Task: estimate the RPBE on rescaled r2SCAN geometries result for F bound to the Pt vacancy in PtAl2 (platinum dialuminide) (space group Fm-3m) (F coordination: 2 Al, incl. E_f(V_Pt) vs. elemental Pt, F source: F2 gas) (remark: not checked against measurements).
Answer: solution energy E_sol excluding zero-point energy -0.03 eV and zero-point-corrected dissolution energy (zero-point term from r²SCAN) -0.01 eV

Q: What does HSE06 on r2SCAN geometries give for a Ga atom (bonded to 6 O at 1.90 to 2.09 Å) (the lower in coupling of 2 such) in am-Ga2O3 (defect-free, melt-quenched sample 1) (remark: such values missed their lab check; a learned potential made the glass)?
A: The nuclear quadrupole coupling constant C_Q of ⁷¹Ga is 8.2 MHz.

Task: estimate the transition-state theory on optB88-vdW//r2SCAN+rVV10 result for the reaction O-H* + RuO4 → O-RuO3(OH)* at a full inhibitor layer of HCOOH (bound by HCOOH + OH* → CHO2* + H2O; 4.1 per nm²), less one molecule per cell, on amorphous SiO2 film surface with an areal OH density of 4.1/nm² (A = 1.45 nm², P = 10 Pa) (remark: not checked against measurements; one patch of a glass that a learned potential made; the slab has a lower form; with estimated vibrations).
Answer: log10 of the rate constant from the adsorbed state in s⁻¹ at 250 °C -4.3

Task: estimate the PBEsol (partly with r2SCAN force constants) + T-matrix and Boltzmann transport result for Bi_Ga in GaN (gallium nitride) (neutral charge state, isotropic average) (remark: the same calculation in r2SCAN missed its lab check).
Answer: κph (T = 300 K, n_def = 1 × 10¹⁷ cm⁻³) 222 W/(m·K), phonon thermal conductivity at room temperature and a defect density of 1 × 10¹⁸ cm⁻³ 208 W/(m·K), phonon thermal conductivity at room temperature and a defect density of 1 × 10¹⁹ cm⁻³ 162 W/(m·K) and 300 K lattice thermal conductivity at a defect density of 1E20 cm-3 77.2 W/(m·K)

Task: estimate the ωB97M(2)//PBE0-D3(BJ) result for the gas-phase reaction CuCl(NMe3) → CuCl + NMe3 (remark: this method missed its lab check).
Answer: bond-breaking enthalpy at 298 K 204.4 kJ/mol

Q: What does PBEsol ΔSCF on r2SCAN+rVV10 geometries give for a Br atom (in Br2Hf; bonded to Hf, and to Hf of the surface; accepting an H bond from O) of the adsorbed product of the step O-H* + O-HfBr3* → (O)2HfBr2* + HBr (earlier: HfBr4 binds at O-H and loses Br as HBr) on HfO2(-111) (monoclinic, hydroxylated, 2.3 terminal OH nm⁻² + 2.3 bridging OH nm⁻²) (adsorbed at a surface density of 0.76 × 10¹⁴ per cm²) (remark: not checked against measurements; the product may have lower forms)?
A: The Br 3d5/2 CLS vs. Hf-bonded Br in gas-phase HfBr4 is -2.40 eV.

Task: estimate the B2GP-PLYP-D3(BJ)//ωB97X-D3(BJ) result for the gas-phase dissociative ionization e⁻ + Mo(C2H4)(CO)3 → Mo(CO)3 + C2H4⁺ + 2 e⁻ (remark: not checked against measurements).
Answer: thermodynamic threshold (T = 0 K) 11.62 eV

Q: What does r2SCAN+rVV10 give for a C atom (bonded to H, N and C; one of 2 alike) of intact adsorbed pyridine on clean Si0.5Ge0.5(100)-p(2×2) with buckled dimers (adsorbed at a surface density of 0.82 × 10¹⁴ per cm²) (remark: one random arrangement of the alloy)?
A: The interatomic distance between bonded C and H atoms is 1.08 Å, the interatomic distance between bonded C and N atoms is 1.35 Å, the length of the C–C bond is 1.38 Å and the height relative to the topmost heavy atom of the surface before adsorption is 1.3 Å.

Task: estimate the PBEsol ΔSCF on r2SCAN+rVV10 geometries result for a Cl atom (in Cl3Hf; bonded to Hf; one of 3 alike) of the adsorbed product of the step S-H* + HfCl4 → S-HfCl3* + HCl on zinc-blende ZnS(110), with one H2S for each top Zn, a third of them split into SH and H (adsorbed at a surface density of 0.82 × 10¹⁴ per cm²) (remark: its lab check passed, but had no case like this; the surface is metastable, as it has a lower form; the product may have lower forms).
Answer: Cl 2p3/2 BE (vs. E_vac of the adsorbate-free surface, one-point calibration to experiment) 203.41 eV

Task: estimate the CCSD(T)//PBE0-D3(BJ) result for the gas-phase reaction [Zn(vinyl)2]2 → 2 Zn(vinyl)2 (remark: not checked against measurements; the dimer is a loose pair).
Answer: ΔH_diss at 298 K 51.1 kJ/mol

Task: estimate the r2SCAN+rVV10 result for the α-PbO2 phase of TiO2 with 2 erbium in place of titanium and 1 oxygen vacancy per 16 formula units (stress-free P1 structure, lowest-energy arrangement identified) (remark: not checked against measurements; the α-PbO2-type cell is partly reconstructed; the α-PbO2-type cell's phonons weren't tested).
Answer: shortest lattice parameter 4.625 Å, intermediate unit-cell length 4.993 Å, length of the longest unit-cell vector 5.501 Å, volume per f.u. 31.74 Å3 and maximum atomic displacement from ideal positions 0.62 Å

Task: estimate the PBEsol result for the asymmetric 43.1° grain boundary (3 -15 5)/(13 -9 3) (Σ37) in fcc Cu (remark: not checked against measurements).
Answer: grain boundary energy 1.11 J m⁻²